Calculations on interstitial Si ($\mathrm{Si_{i}}$) in low quartz (O$_{2}$Si) (charge state +2, C1 symmetry) with HSE06 at r2SCAN's lattice (remark: further local modes may be missing) yield a bond length Si-O (the shortest at the defect) of 1.611 Å.
Calculations on a surface Si atom (bonded to O, Si and Ge, and to C of the adsorbate; 1.4 Å below the adsorbate-free surface's top heavy atom) beside reacted InMe3 (split into C2H6In (on Ge and O) and CH3 (on Si)) on Si$_{0.5}$Ge$_{0.5}$(100) surface with OH bound to the Si atom and H to the Ge atom of each dimer, on alternating sides of the row (0.82 nm⁻² coverage) with r2SCAN+rVV10 (remark: one random arrangement of the alloy; other products may be lower) yield a bond length Si-O of 1.66 Å, a bond length Si-Si of 2.37 Å, a bond length Si-Ge of 2.38 Å and a bond length Si-C (to the adsorbate) of 1.86 Å.
With r2SCAN+rVV10, we obtain for a surface Si atom (bonded to O and 3 Si; 2.6 Å below the adsorbate-free surface's top heavy atom) beside reacted H2O2 (split into 2 × OH (on Si)) on Si(100)-(2×1), with one OH and one H on each dimer, and every OH on the same side of the row (coverage 0.85 per nm²) (remark: other products may be lower) a bond length Si-O of 1.66 Å, a shortest bond length Si-Si of 2.34 Å and a longest bond length Si-Si of 2.40 Å.